DFT results

With r2SCAN meta-GGA, we obtain for Au$_2$BaIn (P6$_3$/mmc) a volume per atom of 28 Å3/atom. Calculations on Cr$_8$MoTa$_3$ (P3m1) with r2SCAN meta-GGA yield a volume per atom of 14 Å3/atom. With r2SCAN+rVV10, we obtain for C15H18N2O3 (P-1) a volume per atom of 8 Å3/atom. Calculations on Mn2NiPt9 (P4/mmm) with r2SCAN meta-GGA yield a volume per atom of 15 Å3/atom. With r2SCAN+rVV10, we obtain for Cs2Se2Cl (C2/m) a volume per atom of 40 Å3/atom. Calculations on AlCo$_2$V (Fm$\bar{3}$m) with r2SCAN meta-GGA yield a volume per atom of 12 Å3/atom. Calculations on BiCl$_8$K$_5$ (I$\bar{4}$) with r2SCAN+rVV10 yield a volume per atom of 27 Å3/atom. With r2SCAN meta-GGA, we obtain for TiCrGe (Pnma) a volume per atom of 15 Å3/atom. Calculations on hexagonal Laves phase Be$_2$Re with r2SCAN meta-GGA yield a volume per atom of 10 Å3/atom. With r2SCAN meta-GGA, we obtain for MnNb$_2$Si$_3$ (P6$_3$/mmc) a volume per atom of 13 Å3/atom. Calculations on In$_3$Pt$_2$Ti$_3$ (P$\bar{6}$2m) with r2SCAN meta-GGA yield a volume per atom of 18 Å3/atom. Calculations on Cs2AgSrF6 (I4/mmm) with r2SCAN meta-GGA yield a volume per atom of 20 Å3/atom. With r2SCAN+rVV10, we obtain for HfNiTe (Cmcm) a volume per atom of 21 Å3/atom. With r2SCAN meta-GGA, we obtain for Ba$_{10}$Bi$_9$O$_{30}$Y (P$\bar{1}$) a volume per atom of 16 Å3/atom. With r2SCAN+rVV10, we obtain for AgInSe$_6$Sn$_2$ (C2/c) a volume per atom of 29 Å3/atom. Calculations on Br$_8$LiMn$_2$Rb$_3$ (P$\bar{3}$m1) with r2SCAN+U+rVV10 yield a volume per atom of 33 Å3/atom. Calculations on AlNaTe$_4$Zn$_2$ (I$\bar{4}$2m) with r2SCAN+rVV10 yield a volume per atom of 31 Å3/atom. With r2SCAN+rVV10, we obtain for KNpS$_3$Zn (Cmcm) a volume per atom of 25 Å3/atom. Calculations on Cs$_4$Se$_5$U (I4) with r2SCAN+rVV10 yield a volume per atom of 40 Å3/atom. Calculations on In$_4$Mg$_3$Sr (P4/mmm) with r2SCAN meta-GGA yield a volume per atom of 25 Å3/atom. With r2SCAN meta-GGA, we obtain for O$_6$PtSe$_2$ (Pa$\bar{3}$) a volume per atom of 14 Å3/atom. Calculations on Co$_2$PaZr (Amm2) with r2SCAN meta-GGA yield a volume per atom of 17 Å3/atom. Calculations on Cl$_6$LiMoRb (C2) with r2SCAN+U+rVV10 yield a volume per atom of 28 Å3/atom. Calculations on BaRuY$_3$ (P6$_3$/mmc) with r2SCAN meta-GGA yield a volume per atom of 34 Å3/atom.